reaction HfHCpCl2* → HfHCpCl* + Cl* on Hf/N-terminated HfN(100)
functional: harmonic transition-state theory on RPBE//rev-vdW-DF2
log10 k_fwd (s⁻¹) at 200 °C: 8.8
log10 k_fwd (s⁻¹) at 300 °C: 9.4
log10 k_fwd (s⁻¹) at 400 °C: 9.9
log10 k_b (s⁻¹ per site, unit coverages) at 300 °C: 7.8

N vacancy near the SiO2/polar-GaN interfaces, 3.9 Å into the GaN from its (0001) gallium-face interface with SiO2 (interface 1)
functional: r2SCAN meta-GGA
remark: one site in one model; shallow levels aren't counted
most stable defect charge state with the Fermi energy at the valence-band maximum of GaN: 1 e
q(E_F = E_CBM), GaN: 0.00 e

adsorbate-free (1-102) surface of alpha-phase Al2O3, etch step (*Cl)2(*O)2AlCl → the surface without it + AlCl3(g) (AlCl3 leaving; once the site has reacted with 3 HCl), 1.22 nm² supercell
functional: RPBE//r2SCAN+rVV10
remark: not checked against measurements; a lower path may exist; the products lie above the transition state; the saddle covers only part of the step
reaction barrier: 0.03 eV

mono-H diamond(100)-(2×1), one H per dimer atom, etch step (*C)2(*CH)CH + Cl2(g) → (*C)2CHCl + *CHCl (Cl2 breaking the C-C dimer bond), surface unit cell of 1.01 nm²
functional: rev-vdW-DF2//r2SCAN+rVV10
remark: not checked against measurements
reaction energy referenced to the separated reactants: 1.89 eV
reaction energy relative to the separated reactants, at the most favorable site found: 1.19 eV

bare, distorted (100) surface of cubic TaN, C atom (bonded to O and W; one of 4 alike) of intact adsorbed W(CO)6, surface coverage 0.65 nm⁻²
functional: r2SCAN+rVV10
remark: the thin slab distorts; the surface is metastable, as it has a lower form; a lower magnetic state wasn't used
d(C–O): 1.15 Å
d(C–W): 2.02 Å
vertical distance above the highest heavy atom of the adsorbate-free surface: 3.8 Å

amorphous mixed oxide of indium, gallium and zinc in the atomic proportions 3:1:1, Ga atom (bonded to 5 O; 3.26 Å from the defect) at interstitial H (charge -1; as a hydroxyl; nearest metals Ga at 2.5 Å, In at 2.6 Å, In at 2.6 Å, Ga at 2.6 Å and In at 3.1 Å)
functional: HSE06 on r2SCAN geometries
remark: such values missed their lab check; a learned potential made the glass; metals trap two of the electrons, and in HSE06 such forms are almost never as stable as charge +1
⁷¹Ga NMR quadrupolar coupling parameter C_Q: -24.4 MHz

isolated Rh atom adsorbed at the B-type ledge of Ir(111) (triangular microfacet geometry)
functional: transition-state theory on r2SCAN+rVV10
remark: this method missed its lab check on barriers; the program warned about an electronic state
single-path rate of terrace migration by hopping at 25 °C: 2e+08 s⁻¹
single-path rate of terrace migration by hopping at 100 °C: 1.3e+09 s⁻¹
single-path rate of terrace migration by hopping at 250 °C: 1.1e+10 s⁻¹
single-path rate of terrace migration by hopping at 400 °C: 3.5e+10 s⁻¹

gas-phase conversion of Sn(CH3)(OH)3 to Sn(OH)4 via protonolysis by H2O with release of CH4
functional: CCSD(T)//ωB97X-D3(BJ)
remark: the same calculation in ωB97M-V missed its lab check on activation energies; its basis overbinds saddles with such heavy atoms, so the barrier is probably too low
singlet TS enthalpy relative to isolated reactants (T = 298 K): 129.2 kJ/mol

amorphous mixed oxide of indium, gallium and zinc in the atomic proportions 1:3:6, H atom (neighbours Ga at 1.58 Å (which has 3 O), Zn at 2.02 Å (3 O), Zn at 2.15 Å (4 O); nearest O at 2.37 and 2.72 Å) at an O vacancy holding one H (charge -1; as H on metal; the missing O was bonded to 1 Ga and 3 Zn; nearest metals Ga at 1.8 Å, Zn at 2.0 Å, Zn at 2.0 Å, Zn at 2.6 Å and In at 3.3 Å)
functional: r2SCAN meta-GGA
remark: such values missed their lab check, which had only other elements; a learned potential made the glass; it may ionize in a larger cell; metals trap two of the electrons, and in HSE06 such forms are almost never as stable as charge +1
²H quadrupolar coupling constant (C_Q): 0.073 MHz
η (EFG): 0.27

antimonselite (antimony(III) selenide), Si at an interstitial site (Si(i))
functional: DD-RSH-CAM
closest silicon–selenium distance, charge state +4: 2.23 Å
closest silicon–selenium distance, charge state +2: 2.26 Å
closest silicon–selenium distance, charge state 0: 2.31 Å

monoclinic hafnium dioxide [#14], C substituting for O adjacent to Sr substituting for Hf (CO–SrHf), ground-state structure at each charge state q
functional: HSE06 hybrid DFT
remark: the pair may not be bound; the supercell may bias an open shell's anisotropy; not checked against measurements
biaxial strain coefficient of the formation energy ((001) plane, tensile strain positive) in charge state -3, Fermi energy at the valence-band maximum: -473 meV/%
dE^f/dε under [100] uniaxial tension, charge state -3, E_F = E_V: -227 meV/%

a 5-atom Mg cluster on monolayer h-BN, unreacted with the surface
functional: r2SCAN+rVV10
remark: this method missed its lab check; a larger cell may hold a lower, longer shape
E(heaped or upright) − E(flat-lying): -0.60 eV

gaseous Re(SiHCl2)Cl4
functional: ωB97X-D3(BJ)
μ_tot: 2.49 D

the fourth transition state in the aqueous cleavage of the Si-N bond of Si(NH2)2F-NHSiH3 (a cluster model of silicon nitride) by HF2⁻ with NH4⁺, 3 further explicit waters, etchant at 1 mol/L, its parts already together, associative path; at this point: H transfer
functional: ωB97M-V/SMD//B3LYP-D4
Wiberg bond index (WBI) for the Si-N bond to the departing group: 0.66
net atomic charge of the leaving N from IAO population analysis: -1.20 e

clean Ge(100)-p(2×2) with buckled dimers, C atom (in CH3In; bonded to 3 H and In) of the adsorbed product of the step InMe2* → InMe* + Me* (earlier: InMe3 dissociates at its bond to Me), surface coverage 0.78 nm⁻²
functional: r2SCAN ΔSCF on r2SCAN+rVV10 geometries
remark: not checked against measurements; the product may have lower forms
C 1s core-level shift relative to C bonded to 3 H and In in gas-phase InMe3: -1.13 eV
initial-state term of the C 1s BE shift, ref. C bonded to 3 H and In in gaseous InMe3: 1.01 eV
final-state effect in the C 1s core-level binding energy shift with respect to C coordinated to 3 H and In in gas-phase TMIn: -2.14 eV

amorphous InGaZnO4 of low density (5.53 g/cm³), O atom (neighbours Zn at 1.83 Å (which has 3 O), Ga at 1.84 Å (4 O), In at 2.15 Å (6 O); 3.07 Å from the defect) at an O vacancy (charge +2; the missing O was bonded to 1 Ga and 3 Zn; nearest metals Ga at 2.3 Å, Zn at 2.6 Å, Zn at 3.1 Å, Zn at 3.5 Å and Ga at 3.6 Å), 1 eV broadening, energy scale calibrated to ZnO's measured peak
functional: r2SCAN with half a core hole
remark: such values missed their lab check; a learned potential made the glass
E_onset (O K-edge, σ = 0.25 Mb): 531.56 eV
center of gravity of the O K-edge absorption from 528 to 548 eV: 538.84 eV
O K-edge XAS peak position (1st of 2 peaks): 534.1 eV
E_peak (O K-edge XAS, 2nd of 2 peaks): 537.8 eV

amorphous mixed oxide of indium, gallium and zinc in the atomic proportions 2:1:2, In atom (bonded to 6 O at 2.10 to 2.50 Å), undefected host, quenched structure no. 7
functional: HSE06 on r2SCAN geometries
remark: such values missed their lab check, which had only other elements; a learned potential made the glass; the sign means little, as η is near 1
indium-115 quadrupolar coupling C_Q: 152 MHz

Si-terminated hexagonal MoSi2(10-11) with subsurface interstitial O, most favorable subsurface site in the 2.15–4.3 Å depth range for the most weakly adsorbed atom at a coverage of 9.8 O atoms per nm² (7 per supercell), the rest left on the surface
functional: rev-vdW-DF2
remark: the layer reconstructs the surface, and other reconstructions may be lower
O local vibrational mode (LVM) frequency, lowest of three, host frozen: 297 cm^-1
vibrational wavenumber of O in the frozen host (intermediate mode of three): 469 cm^-1
largest of the three oxygen vibration frequencies in the rigid-lattice approximation: 679 cm^-1

the transition state of the gas-phase protolysis GeHI3 + HI → GeI4 + H2, singlet path
functional: ωB97X-D3(BJ)
magnitude of the imaginary vibrational frequency: 1089 cm^-1
length of the extra germanium-hydrogen bond connecting the two reaction partners: 1.95 Å
Mayer bond index of the additional Ge–H bond joining the two reactants: 0.17
sum of Hirshfeld charges on the atoms of the first reactant: 0.20 e

gas-phase [Ni(tmeda)Cl2] + Cl ⟶ [Ni(CH3N(CH3)CH2CHN(CH3)CH3)Cl2] + HCl, tmeda: tetramethylethylenediamine
functional: ωB97X-D3(BJ)
length of the new chlorine–hydrogen bond in the second reaction product: 1.28 Å
Cl-H Mayer BO (bond formed, product 2): 0.99
Hirshfeld charge of the chlorine atom in the second product: -0.13 e

wolfram (W) [#229], C at an interstitial site (C(i)), 108-atom host supercell
functional: r2SCAN meta-GGA
QTAIM atomic charge q(C): -1.65 e
nearest C–W separation: 1.94 Å
CN(C): 6
Ω_rel: 8.3 Å3
algebraically smallest principal value of the double-force tensor: 10.5 eV
intermediate principal component of the force-dipole tensor: 10.5 eV

clean Ni(111), reaction H2O → OH* + H* (dissociative adsorption), surface cell area 0.83 nm²
functional: transition-state theory on rev-vdW-DF2//r2SCAN+rVV10
remark: r2SCAN+rVV10 missed its lab check on barriers
log10 of the reaction rate per free site in s⁻¹ from the gas at 1 Torr and 100 °C: -2.2
log10 of the reaction rate per free site in s⁻¹ from the gas at 1 Torr and 200 °C: -1.2
log10 of the reaction rate per free site in s⁻¹ from the gas at 1 Torr and 300 °C: -0.4
log10 of the reaction rate per free site in s⁻¹ from the gas at 1 Torr and 400 °C: 0.1
log10 of the surface reaction rate constant in s⁻¹, starting from the adsorbed state, at 100 °C: 2.6
log10 of the surface reaction rate constant in s⁻¹, starting from the adsorbed state, at 200 °C: 4.7

hafnium zirconate (HfZrO4) [#7], La substituting for Hf adjacent to Ti substituting for Hf (LaHf–TiHf), polar orthorhombic phase, Hf and Zr in alternate (001) planes, charge 0, spin 1/2, about C1 symmetry, nucleus: La with 8 O at 2.21 to 3.00 Å, part of the defect, 4.7 Å from the atom with the most spin
functional: PBEsol on HSE06 geometries
remark: hardly checked against measurements for such a metal; a lower, rearranged state exists; the isotropic part lacks core polarization
¹³⁹La Fermi contact hyperfine coupling: 18.3 MHz
¹³⁹La dipolar hyperfine term A_dip (A∥ = A_iso + 2A_dip): 13.6 MHz

GaSb (F-43m) at a substitutional Sn doping level of 5.5×10²⁰ cm⁻³ (Sb-site dopant fraction x = 3.12%), ordered doping with neutral centers, lattice parameters constrained to undoped r2SCAN+rVV10 values, excluding spin-orbit coupling
functional: LAK on r2SCAN geometries
remark: not checked against measurements
free holes per dopant: 1

Al-site In near the a-Al2O3/a-InGa3Zn2O8 interface, a-InGa3Zn2O8 side, 0.0 Å from interface 2, site with 4 O nearest neighbors
functional: HSE06 hybrid DFT
remark: one site in one model; shallow levels aren't counted
energetically favored charge state with the Fermi level at the top of the valence band of amorphous InGa3Zn2O8: 2 e
defect charge state with the Fermi level at the conduction band edge of amorphous InGa3Zn2O8: 0.00 e

the reaction IrF* → Ir* + F* on Al/Ir-terminated IrAl(110) precovered with 15.6 Al per nm², 1.02 nm² cell
functional: harmonic transition-state theory on rev-vdW-DF2
remark: this method missed its lab check on clean surfaces' barriers; no saddle, as the path falls straight to the products
log10 k_fwd (s⁻¹) at 200 °C: 9.9
log10 k_fwd (s⁻¹) at 300 °C: 10.3
log10 k_fwd (s⁻¹) at 400 °C: 10.6

EtOH adsorbed on bare 4H-SiC(11-20), coverage 0.93 per nm², reacted: split into C2H5O (on Si) and H (on C), 1 O-H bond opened
functional: rev-vdW-DF2//r2SCAN+rVV10
remark: the same calculation in r2SCAN+rVV10 missed its lab check; other products may be lower
reactive adsorption energy relative to the gas-phase molecule (negative = exothermic): -3.36 eV

zinc-blende gallium(III) phosphide, H at an interstitial site (H(i)), M_tot = 0 μ_B at q = +1, M_tot = 1 μ_B at q = 0, metastable state at q = +1
functional: HSE06 hybrid DFT
remark: one charge is never the lowest (negative U)
transition level ε(0/+) measured from the VBM: 1.18 eV
donor ionization energy (0/+): 1.08 eV

GaAlSb2 [P-4m2], C on Sb's site, an ordered alloy
functional: r2SCAN+rVV10 with HSE06 band edges
remark: this method missed its lab check
max. stable charge state q: 0.00 e
lowest value of q among the stable charge states: -1 e

aluminum on Si sites in the tetragonal MoSi2(110) / N-terminated TiN(111) coincidence interface, 0.71 nm² of interface per solute atom, surface cell ratio 4:9, relative rotation 0.1°, residual TiN strain 0.9% / 0.6%
functional: r2SCAN meta-GGA
remark: this method missed its lab check; an idealized interface, with no sites tried inside the TiN; the fracture surfaces are metastable
Rice-Wang ΔW_sep per solute, solute retained on the cleaved TiN surface (< 0 embrittling): -0.16 eV
areal change in work of separation caused by the solute (negative if embrittling), solute on the TiN fracture surface: -0.04 J/m²

hydroxylated (101) face of α-cristobalite SiO2 with 4.9 OH nm⁻² present as single silanols, band of the symmetric C-H stretch of CH3 bonded to N (6 modes per cell) at the reacting site before the step O-Mo(NMe2)3* → O-MoH(NMe2)2* + MeN=CH2 (earlier: Mo(NMe2)4 binds at O-H and loses NMe2 as HNMe2), 1.6 nm² supercell
functional: r2SCAN+rVV10
mean internuclear distance r of the bonds taking part in the stretch: 1.099 Å
longitudinal Cartesian force constant between the bonded atoms: 28.2 eV/Å²

charge-compensated La-doped HfO2, space group Pbcn (No. 60), 6.25% cation-site doping, 1.56% of O sites vacant, on a (001) polar-phase template at -2% epitaxial strain, in its own energetically favored orientation, one Hf30La2O63 quasirandom configuration
functional: r2SCAN+rVV10
effective number of nearest neighbors of La: 6.0
mean interatomic distance from La to its bonded neighbors: 2.378 Å
effective number of nearest neighbors of Hf: 5.7
mean interatomic distance from Hf to its bonded neighbors: 2.074 Å
effective number of nearest neighbors of O: 2.8
mean interatomic distance from O to its bonded neighbors: 2.080 Å